Calculated properties

Within DFT-r2SCAN, tetragonal Hf2ZrAl2 in P4/mbm is found to have a g(E_F) of 0.92 per eV per atom.